Simulation summary

1. SiCl3OC(CH3)(CHC(CH3)(O))(ads) → acac(ads) + SiCl3(ads) on ScSi(010) with Sc/Si termination (axes c < a < b), acac: acetylacetonate: rev-vdW-DF2 (remark: not checked against measurements; a lower, chelated state may have been missed) reaction energy (each species adsorbed separately) -1.69 eV
2. elementary step Al(CH3)3Br* → Al(CH3)3* + Br* on D0₂₃-type ZrAl3(110) with Al termination: RPBE//rev-vdW-DF2 (remark: this method puts whole depositions too far uphill) reaction energy (each species adsorbed separately) -0.43 eV
3. (001)-(2×1) surface of Ge, clean away from the reaction site, reaction SiH2CH3* → SiH2* + CH3* (decomposition of an adsorbed fragment; the group's CH3 moves to a surface Ge atom that is two bonds from its site, and its Si atom bonds to a surface Ge atom that is two bonds from its site) at the two atoms of one dimer (Ge-SiH2CH3 and Ge-H), lateral cell area of 2.56 nm²: HSE06-D3(BJ)//r2SCAN+rVV10 (remark: not checked against measurements; the reference surface relaxed to a lower form) reaction energy (to the product, at the best site found) 0.03 eV
4. Na2Si2O5 (amorphous), reaction Na-O + H2 → Na-H + H-O of one molecule with one Na-O bond, at one 2.34 Å bond picked for a low transition state and for a low product, with the attacked Na bonded to 4 O, and the leaving O to 1 Si and 3 Na at angles of 101°, 104° and 135° to the bond: PBE0-D3(BJ) on r2SCAN+rVV10 geometries (remark: the same calculation in r2SCAN+rVV10 missed its lab check on reaction energies; a learned potential made the glass; other bonds change too; the search is unsure in glasses with a metal; the attacked bond doesn't fully break) reaction energy (from the free gas and the empty glass, negative if favourable) 0.42 eV
5. fluorinated rutile SnO2(110), with 4.7 terminal F and 4.7 bridging F per nm², etch step *SnF2 + HCl(g) → *SnF2-Cl + H (on 1 O) (HCl splitting its H-Cl bond), at a site with one Sn that starts bonded to O at 2.02, O at 2.02, O at 2.03, O at 2.03, F at 2.08 and F at 2.08 Å, 1.29 nm² cell: RPBE//r2SCAN+rVV10 (remark: not checked against measurements; sensitive to the slab's thickness) reaction energy (from the separated reactants to the product) 1.80 eV
6. otherwise H-covered Ge(001)-2×1, reaction Cl* + H* → HCl(g) (recombinative desorption) at facing atoms of two dimer rows (Ge-Cl and Sn-H), 2.56 nm² cell: HSE06-D3(BJ)//r2SCAN+rVV10 (remark: not checked against measurements) reaction energy (to the separated products) 2.11 eV, reaction energy (to the adsorbed products, before desorption) 1.85 eV, desorption energy of the gaseous product 0.25 eV
7. the reaction Si3H8* → SiH3SiH2* + SiH3* on Si-terminated Mo3Si(110) precovered with 8.9 Si per nm², 1.35 nm² cell: RPBE//rev-vdW-DF2 (remark: not checked against measurements) reaction energy (each species adsorbed separately) -1.17 eV
8. Si3N4 (amorphous, surface NH2: 4.3 nm⁻², surface NH: 4.3 nm⁻²), etch step (*N)SiF3 + HF(g) → *NH + SiF4(g) (HF breaking the last Si-N back bond, with a neighbouring group of the surface as the proton's relay; once the site has reacted with 2 HF), at the Si atom initially coordinated to three F at 1.57, 1.58 and 1.59 Å and one N at 1.68 Å, breaking the 1.68 Å bond, 1.16 nm² supercell: r2SCAN+rVV10 (remark: not checked against measurements; its edge-sharing tetrahedra may be unusually reactive; one patch of a glass that a learned potential made; one site of one small amorphous model; the reference surface relaxed to a lower form; the surface is metastable, as it has a lower form) reaction energy (from the separated reactants to the separated products) -0.69 eV, reaction energy (from the separated reactants to the adsorbed products, before desorption) -1.10 eV, desorption energy of the gaseous product 0.41 eV
9. Si0.5Ge0.5(100)-(2×1), with one H on each dimer atom, etch step F2(g) → F (on a further Si) + F (on the site's own Si), with the surface's Ge-Si (the named bond) parted, and Ge-H formed (the first reaction of F2 near the Si-Ge back bond of (*Ge)2(*GeH)SiH), near the site: one Ge that starts bonded to Si at 2.39, Si at 2.40, Si at 2.44 and Ge at 2.45 Å, 1.22 nm² cell: rev-vdW-DF2//r2SCAN+rVV10 (remark: not checked against measurements; one random arrangement of the alloy) reaction energy (from the separated reactants to the product) -5.71 eV
10. CH2C(CH)CH2* dissociation to CH2CCH* + CH2* on Ni2Al3(10-11)-Al: r2SCAN+rVV10//rev-vdW-DF2 (remark: not checked against measurements) reaction energy (each species adsorbed separately) -0.09 eV
11. MgAl2O4 (amorphous), reaction Al-O + HF → Al-F + H-O of one molecule with one Al-O bond, reaction at Al in 4-fold O coordination, cleaving a representative 1.74 Å bond to O that is linked to 2 Al and 1 Mg at 94° and 122° to the cleaved bond: r2SCAN+rVV10 (remark: this method missed its lab check on reaction energies; a learned potential made the glass; other bonds change too; the search is unsure in glasses with a metal; the molecule falls apart with no barrier; the attacked bond doesn't fully break; includes a lasting rearrangement of the glass) reaction energy (from the free gas and the empty glass, negative if favourable) -0.37 eV
12. amorphous SiO2 with a surface OH concentration of 4.1 per nm², reaction O-H* + O-SnCl3* → (O)2SnCl2* + HCl (later ligand exchange; following O-H* + SnCl4 → O-SnCl3* + HCl; the grafted Sn is bonded to one O and one OH of the surface), lateral cell area of 1.45 nm²: ωB97M-V//r2SCAN+rVV10 (remark: not checked against measurements; one patch of a glass that a learned potential made) reaction energy (to the separated products) 0.93 eV, reaction energy (to the adsorbed products, before desorption) 0.59 eV, desorption energy of the gaseous product 0.34 eV
13. amorphous Si-O-C network in which 9% of the atoms are C and none are H (model stoichiometry Si42C10O64), reaction Si-C + CH3OH → Si-OCH3 + H-C of one molecule with one Si-C bond, single site chosen for low TS energy, bond length: 2.05 Å, attacked Si coordination: 2 O + 2 C, leaving C coordination: 4 Si, angles to the bond at that C: 100°, 101°, 113°: PBE0-D3(BJ) on r2SCAN+rVV10 geometries (remark: the same calculation in r2SCAN+rVV10 missed its lab check on reaction energies; the glass is a bond-switching model) reaction energy (from the free gas and the empty glass, negative if favourable) -0.85 eV
14. H2* dissociation to 2 H* on Ru(0001) + 1.9 hfac/nm², 1.59 nm² cell, hfac: hexafluoroacetylacetonate: optB88-vdW//rev-vdW-DF2 (remark: not checked against measurements) reaction energy (each species adsorbed separately) -0.69 eV
15. the reaction Cu(vtms)* → Cu* + vtms* on Al/Cu-terminated η2-CuAl(001) (axes b < c < a), vtms: vinyltrimethylsilane, SiC5H12: RPBE//rev-vdW-DF2 (remark: this method puts whole depositions too far uphill) reaction energy (each species adsorbed separately) -0.10 eV
16. clean monoclinic HfO2(001) surface, etch step *HfBr2 + HBr(g) → *HfBr2-Br + H (on 1 O), where Br is shared with Hf (HBr splitting its H-Br bond; once the site has reacted with 2 HBr), A = 1.06 nm² per surface cell: RPBE//r2SCAN+rVV10 (remark: not checked against measurements; other bonds change too; the product isn't quite the equation's; the surface is metastable, as it has a lower form) reaction energy (from the separated reactants to the product) -0.64 eV
17. AlN (amorphous), reaction Al-N + CH3OH → Al-OCH3 + H-N of one molecule with one Al-N bond, search over bonds of this kind, lowest result: r2SCAN+rVV10 (remark: this method missed its lab check on reaction energies; a learned potential made the glass; the search is unsure in glasses with a metal) reaction energy (from the free gas and the empty glass, negative if favourable) 1.03 eV
18. the reaction SiH3SiH2SiH2* → SiH2SiH2* + SiH3* on Mo/Si-terminated tetragonal MoSi2(110): rev-vdW-DF2 (remark: not checked against measurements; a bond is so stretched that an adsorbate may be little more than its pieces) reaction energy (each species adsorbed separately) 0.08 eV
19. the reaction SiH4* + I* → SiH3* + HI* on Si-terminated TaSi2(10-12) precovered with 6.5 I per nm², 1.53 nm² cell: r2SCAN+rVV10//rev-vdW-DF2 (remark: not checked against measurements; the surface itself rearranges; an adsorbed state may be short-lived; the layer rearranges into a higher form than its reference, and a lower one may exist; the search may have missed a lower arrangement of the layer) reaction energy (each species adsorbed separately) 0.63 eV
20. SiH3Cl* → SiH3* + Cl* step on Co/Si-terminated CoSi(100) carrying 2.6 preadsorbed acetylacetonate (acac) ligands per nm², 1.56 nm² cell, acac: acetylacetonate: rev-vdW-DF2 (remark: not checked against measurements) reaction energy (each species adsorbed separately) -0.14 eV
21. CHCC* → CCC* + H*, Al/Cu-terminated θ-CuAl2(101): optB88-vdW//rev-vdW-DF2 (remark: not checked against measurements; the surface itself rearranges) reaction energy (each species adsorbed separately) 0.66 eV
22. CH3CHCH2N(CH3)CH3(ads) → CH3CHCHN(CH3)CH3(ads) + H(ads) on NiSi(010) (Ni/Si termination, b < a < c): RPBE//rev-vdW-DF2 (remark: not checked against measurements) reaction energy (each species adsorbed separately) 0.25 eV
23. the reaction HCN* → CH* + N* on Ir(111) precovered with 3.9 N per nm², 1.03 nm² cell: r2SCAN+rVV10//rev-vdW-DF2 (remark: not checked against measurements) reaction energy (each species adsorbed separately) -0.40 eV
24. elementary step Pt(CH2CHCH2)(CH2CHCH)* + * → Pt(CH2CHCH2)* + CH2CHCH* on Pt(111): rev-vdW-DF2 (remark: this method puts whole depositions too far uphill) reaction energy (each species adsorbed separately) -0.10 eV
25. splitting of RuO(OH)* into RuO* + OH* on the mixed aluminum/ruthenium-terminated RuAl(110) surface: RPBE//rev-vdW-DF2 (remark: this method puts whole depositions too far uphill) reaction energy (each species adsorbed separately) 0.03 eV
26. otherwise H-covered 3C-SiC(001)-2×1, reaction AlCl3(g) → AlCl2* + Cl* (dissociative adsorption) at the two atoms of one dimer (bare Si and bare Si), lateral cell area of 1.52 nm²: RPBE//r2SCAN+rVV10 (remark: not checked against measurements) reaction energy (from the separated reactants to the product) -1.74 eV
27. reaction Rh(cod)(Cp)* → Rh(cod)* + (Cp)* on Rh(100), cod: 1,5-cyclooctadiene: r2SCAN+rVV10//rev-vdW-DF2 (remark: this method puts whole depositions too far uphill) reaction energy (each species adsorbed separately) -2.69 eV
28. Pd(111) with 1.0 F per nm² on its terrace, etch step *PdF + *F → PdF2(g) (the Pd is an adatom, and takes F from the terrace), 1.05 nm² cell: r2SCAN+rVV10 (remark: not checked against measurements; r2SCAN+rVV10's magnetism here may be an artefact; the open-shell product is less sure) reaction energy (to the separated products) 2.83 eV, desorption energy of the gaseous product 3.54 eV
29. the reaction SiBr3I* → SiBr3* + I* on Si-terminated Mo5Si3(110): RPBE//rev-vdW-DF2 (remark: not checked against measurements) reaction energy (each species adsorbed separately) -1.07 eV
30. reaction Zr(CH3O)(MeCp)2(CH3)* + H* → Zr(CH3O)(MeCp)2* + CH4* on Si-terminated ZrSi2(021) (axes c < a < b): r2SCAN+rVV10//rev-vdW-DF2 (remark: this method puts whole depositions too far uphill) reaction energy (each species adsorbed separately) -0.22 eV
31. amorphous Si40O70 cell representing SiOₓ at x = 1.75, reaction Si-O + HCl → Si-Cl + H-O of one molecule with one Si-O bond, search over bonds of this kind, lowest result: r2SCAN+rVV10 (remark: this method missed its lab check on reaction energies; the glass is a bond-switching model) reaction energy (from the free gas and the empty glass, negative if favourable) -0.36 eV
32. borophosphosilicate glass with three B and two P to 14 Si (modelled as Si28B6P4O75), reaction P-O + HCl → P-Cl + H-O of one molecule with one P-O bond, lowest found in a search over such bonds: r2SCAN+rVV10 (remark: this method missed its lab check on reaction energies; the glass is a bond-switching model) reaction energy (from the free gas and the empty glass, negative if favourable) -0.19 eV